Computed values

| formula | symmetry | system | functional | result |
|---|---|---|---|---|
| In3Al5P8 | R3m | Sb substituting for P (site 1 of 8), 1 in 24 | r²SCAN | unit cell dimension a 3.999 angstrom; c lattice constant 78.70 angstrom; ⟨d⟩ from the doped site to its 4 NNs 2.667 angstrom; atomic volume change ΔΩ/Ω0 1.411 % |
| V2TaNb2C5 | C2/m, monoclinic | - | r²SCAN | unit cell dimension a 10.26 angstrom; unit-cell parameter b 3.086 angstrom; c lattice constant 7.570 angstrom; crystal density 8.420 g/cc; mean nearest-neighbour distance 2.109 angstrom; β (conventional cell) 119.5 deg |